DFT results

At the DD-PBE0 on HSE06 geometries level, a vanadium atom occupying an In lattice site in bixbyite In2O3 (charge +1, spin 1/2, on the In site with 6 O at a mean 2.19 Å, about C2 symmetry, nucleus: In with 6 O at 2.13 to 2.26 Å, 3.35 Å from the atom with the most spin, mean of 2 alike) (remark: the isotropic part lacks core polarization) shows an A_iso(¹¹⁵In) of 104 MHz and a ¹¹⁵In dipolar hyperfine coupling T (A∥ = A_iso + 2T) of 2.80 MHz.